{"formula": "polar orthorhombic HfO2", "sg": "Pca21", "case": "pair made of a vacant O site and Si incorporated on the Hf sublattice, charge -3, spin 1/2, on the O site with 3 Hf at a mean 2.10 Å, about C1 symmetry, nucleus: Hf with 6 O at 2.08 to 2.76 Å and 1 Si at 2.59 Å, 2.59 Å from the atom with the most spin", "xc": "HSE06", "remark": "hardly checked against measurements for such a metal; the electron may be partly the host's own; the orbital term is left out, and may be large; the isotropic part lacks core polarization", "¹⁷⁷Hf Fermi contact hyperfine interaction [MHz]": -35.0, "¹⁷⁷Hf dipolar HFC A_dip (A∥ = A_iso + 2A_dip) [MHz]": -5.26}